Computed values

Formula	Symmetry	System	Functional	Distance between the Ti-B neighbours that the load stretches most (at 0% shear strain) [Å]	Distance between the Ti-B neighbours that the load stretches most (at 1.4% shear strain) [Å]	Distance between the Ti-B neighbours that the load stretches most (at 3.5% shear strain) [Å]	Distance between the Ti-B neighbours that the load stretches most (at 7% shear strain) [Å]	Distance between the Ti-B neighbours that the load stretches most (at 10.5% shear strain) [Å]	Distance between the Ti-B neighbours that the load stretches most (at 14% shear strain) [Å]
TiB2	P6/mmm	AlB2-type structure, in shear on (0001) along [2-1-10], other stresses relaxed	r2SCAN	2.376	2.391	2.414	2.457	2.503	2.553